Calculated properties

We ran HSE06-D3(BJ)//r2SCAN+rVV10 with a CCSD(T) cluster correction on the etch step (*CH2)SiF2(CH3) + HF(g) + NH3(g) → *CH3 + NH3(g) + SiF3(CH3)(g) (HF breaking the last Si-C back bond, with NH3 as the proton's relay) on low-cristobalite SiO₂(101) carrying 4.9 single silanol (≡Si–OH) sites per nm² (1.63 nm² supercell) (remark: not checked against measurements; a proton is already shared or passed in the adsorbed state) and found that its total adsorption energy of the two co-adsorbed reactants (negative for exothermic adsorption) is -1.49 eV. When La_Mo in free-standing monolayer 2H-MoTe₂ is calculated with HSE (remark: such sites, shapes and spins missed their lab check), the dNN(La–Te), q = -2 is 3.04 Å and the Bader charge of the La atom in charge state -2 is 1.46 e. When gaseous ScF3 is calculated with ωB97X-D3(BJ), the μ is 0.05 D. When an Ir dopant on a Ga site in β-gallium oxide in #12 (at the Ga site with 6 O neighbors (average distance 2.00 Å), spin moment 1 μB in the +1 charge state and 0 μB in the 0 charge state) is calculated with DD-r2SCAN (remark: the host also self-traps holes; such values missed their lab check), the emission FWHM at 0 K for hole capture in charge state 0 is 0.53 eV. We ran transition-state theory on HSE06-D3(BJ)//r2SCAN+rVV10 with a CCSD(T) cluster correction on the etch step (*Si)(*SiF)2SiF + F2(g) → (*Si)(*SiF)SiF2 + *SiF2 (F2 breaking the Si-Si chain bond) on slab of Si(110) whose top-layer atoms are each capped with one F (1.25 nm² supercell) (remark: r2SCAN+rVV10 missed its lab check on barriers; a lower path may exist; for an etchant aimed at that atom, though a free one may go elsewhere) and found that its log10(r/s⁻¹) for barrier crossing per vacant site from the gas at 1 Torr and 25 °C is -2.4, its log10(r/s⁻¹) for barrier crossing per vacant site from the gas at 1 Torr and 250 °C is 0.1 and its log10(r/s⁻¹) for barrier crossing per vacant site from the gas at 1 Torr and 600 °C is 1.6. When a C atom (in C8H19HfO3; bonded to 3 H and C; one of 6 alike) of the adsorbed product of the step O-Hf(OtBu)3* + H2O → O-Hf(OH)(OtBu)2* + tBuOH (earlier: Hf(OtBu)4 binds at O-H and loses OtBu as tBuOH) on HfO₂(1̄11) (monoclinic, hydroxylated, 2.3 terminal OH nm⁻² + 2.3 bridging OH nm⁻²) (coverage 0.76 × 10¹⁴ cm⁻²) is calculated with PBEsol ΔSCF on r2SCAN+rVV10 geometries (remark: not checked against measurements; the product may have lower forms), the core-level C 1s binding-energy shift (relative to C bonded to 3 H and C in gaseous Hf(OtBu)4) is 0.25 eV. When a vacuum-separated Hf₀.₅Zr₀.₅O₂ (001) slab containing 6 cation planes and constructed from the non-centrosymmetric orthorhombic structure (space group Pca2_1) (c-axis polarization, alternating hafnium and zirconium planes, uptake of 1 H₂O per face, negative face gaining 1 H⁺ from the positive face, both per 26 Å² cell) is calculated with HSE06 on r2SCAN+rVV10 geometries (remark: not checked against measurements; rough, as the bare film leaves this phase), the reaction energy per cell of the bare film taking up H₂O (negative when exothermic) is -2.025 eV. When the reaction MoBr₄* + SiCl₃* → MoBr₃* + SiBrCl₃* on Si-terminated hexagonal MoSi₂(101̄1) is calculated with optB88-vdW//rev-vdW-DF2 (remark: this method puts whole depositions too far uphill; the surface itself rearranges), the reaction energy E_rxn, non-interacting separate adsorbates is 0.28 eV. When an O atom (bonded to 1 In, 2 Ga and 1 Zn at 1.99 to 2.09 Å) in amorphous In-Ga-Zn oxide (In:Ga:Zn = 3:2:1) (defect-free, quenched sample 8) is calculated with LAK on r2SCAN geometries (remark: such values missed their lab check; a learned potential made the glass), the C_Q(¹⁷O) is -2.07 MHz. When a Cd dopant on a Si site in beta-silicon nitride (charge -1, spin 1/2, about Cs symmetry, nucleus: Si with 4 N at 1.72 to 1.73 Å, 1.73 Å from the atom with the most spin, the higher in isotropic coupling's size of 2 such) is calculated with DD-PBE0 on HSE06 geometries, the spin density integrated over the atom's Voronoi cell is 0.001 electrons. We ran HISS on a Si dangling bond (backed by three N) with added Cl near the interface of Si3N4 on the polar faces of Al0.25Ga0.75N (5.1 Å into the amorphous Si3N4 from interface 2, the N face, (000-1), of Al0.25Ga0.75N against Si3N4) (remark: one site in one model; shallow levels aren't counted; a lower structure may be missing) and found that its stable charge state across the Al₀.₂₅Ga₀.₇₅N band gap is 0.00 e. When the reaction Al(CH3CH(CH2)CH3)3* → Al(CH3CH(CH2)CH3)2* + CH3CH(CH2)CH3* on Al-terminated RuAl(100) precovered with 1.2 chd per nm² (1.61 nm² cell, chd: 1,3-cyclohexadiene) is calculated with harmonic transition-state theory on r2SCAN+rVV10//rev-vdW-DF2 (remark: the same calculation in rev-vdW-DF2 missed its lab check on clean surfaces' barriers; the path may rise further; only an estimate, as no saddle converged; may be too fast, as any rise to the separated fragments isn't counted), the log10 k_fwd (s⁻¹) at 200 °C is 10.5, the log10 k_fwd (s⁻¹) at 300 °C is 10.8 and the log10 k_fwd (s⁻¹) at 400 °C is 11.0. We ran HSE06 ΔSCF on r2SCAN geometries on a pair made of a missing O atom and a Hf dopant on an Y site in cubic yttrium oxide in #206 (charge -1, on the Y site with 6 O at 2.25 to 2.33 Å, atom: Hf with 5 O at 2.07 to 2.39 Å, part of the defect) (remark: such values missed their lab check, which had only other elements; the frozen core may make Hf's shifts 10 to 20% too large) and found that its Hf 4f core-level binding energy shift relative to substitutional Hf on the Y site in charge state +1 is -2.04 eV. When a pair made of a missing In atom and a F dopant on an O site in cubic indium oxide (at the In site with 6 O neighbors (average distance 2.19 Å), spin moment 1 μB in the -1 charge state and 0 μB in the -2 charge state) is calculated with HSE (remark: one charge is never the lowest (negative U); the host also self-traps holes; from an extrapolated curve; such barriers missed their lab check, and real ones can be far lower), the classical hole trapping barrier from configuration-coordinate potential energy curves, defect charge -2 before capture is 0.21 eV. When the band of the bend of CH bonded to two C (the 3rd highest in wavenumber of 9 such; 2 modes per cell) at the reacting site after the step O-H* + SiPh(OMe)3 → O-SiPh(OMe)2* + MeOH on OH-terminated α-Al₂O₃(0001) with 15.3 bridging OH nm⁻² (1.4 nm² supercell) is calculated with r2SCAN+rVV10 (remark: such values missed their lab check in r2SCAN+rVV10; the product may have lower forms), the harmonic wavenumber of the lowest mode in the band is 1179 cm-1 and the ω_harm (highest mode of the band) is 1211 cm-1. When the reaction (Cp)* → CHCHCHCHCH* on Ir(100) is calculated with harmonic transition-state theory on rev-vdW-DF2 (remark: this method missed its lab check on barriers), the log10 k_fwd (s⁻¹) at 200 °C is 3.0, the log10 k_fwd (s⁻¹) at 300 °C is 4.7, the log10 k_fwd (s⁻¹) at 400 °C is 5.9 and the log10(k_rev/s⁻¹) at 300 °C is 7.6.